Computed values

## titanium tin selenide (TiSn2Se6) (space group C2/m), -3.6% uniaxial strain along [010]
optB86b-vdW results
electronic DOS in a window of about ±0.2 eV centered on the Fermi energy: 0.316 states/eV per atom
strain energy: 5.547 meV per atom
stress along the uniaxial loading direction (positive for tension): -2.348 GPa